DFT results

[r2SCAN with spin-orbit coupling] ordered Rb0.8Na0.2TaO3 [Pm]: r2SCAN+SOC band gap = 2.68 eV
[r2SCAN with spin-orbit coupling] ordered HgSn0.5Si0.5P2 [I-4]: r2SCAN+SOC band gap = 0.83 eV